DFT results

According to optB88-vdW, SnZrS2Se2 (space group P3m1) has a volume per atom of 25 Å³ per atom.